| crystal | space group | functional | average electron effective mass [m₀] |
|---|---|---|---|
| monoclinic Ga₂Ag₂SeTe₃ | C2 | hybrid DFT (HSE06) | 0.10 |